{"formula": "manganese aluminum chromium oxide MnAl3Cr4O12", "sg": "P-1, triclinic", "xc": "r2SCAN+U", "largest atomic moment [μB]": 3.30, "magnetisation [T]": 0.00, "lead of parallel spins over the best other order [meV per magnetic atom]": -54}
{"formula": "Fe2Co3 intermetallic", "sg": "I4/mmm, tetragonal", "xc": "r2SCAN", "largest atomic moment [μB]": 3.03, "magnetisation [T]": 2.34, "size of the spin polarisation at Fermi level [%]": 38, "lead of parallel spins over the best other order [meV per magnetic atom]": 137}
{"formula": "Lu6Y6Ni2CuGa3Ge6", "sg": "P21/m", "xc": "r2SCAN", "remark": "the magnetic order is undecided", "largest atomic moment [μB]": 0.16, "magnetisation [T]": 0.00, "size of the spin polarisation at Fermi level [%]": 0.00, "lead of parallel spins over the best other order [meV per magnetic atom]": -3}
{"formula": "BaHfTe2", "sg": "P63/mmc", "xc": "r2SCAN+rVV10", "remark": "the magnetic order is undecided", "largest atomic moment [μB]": 0.03, "magnetisation [T]": 0.01, "size of the spin polarisation at Fermi level [%]": 11}
{"formula": "VFeSn intermetallic", "sg": "F-43m, cubic", "xc": "r2SCAN", "largest atomic moment [μB]": 2.57, "magnetisation [T]": 0.17, "size of the spin polarisation at Fermi level [%]": 51}
{"formula": "LaYCo intermetallic", "sg": "Immm, orthorhombic", "xc": "r2SCAN", "remark": "the magnetic order is undecided", "largest atomic moment [μB]": 1.00, "magnetisation [T]": 0.00, "size of the spin polarisation at Fermi level [%]": 0.00, "lead of parallel spins over the best other order [meV per magnetic atom]": -3}
{"formula": "nickel carbide Ni8C", "sg": "C2/m, monoclinic", "xc": "PBEsol", "remark": "the magnetic order is undecided", "largest atomic moment [μB]": 0.68, "magnetisation [T]": 0.41, "size of the spin polarisation at Fermi level [%]": 65, "lead of parallel spins over the best other order [meV per magnetic atom]": -1}
{"formula": "Mg22Ti6O27", "sg": "R-3m", "xc": "r2SCAN", "largest atomic moment [μB]": 0.92, "magnetisation [T]": 0.00}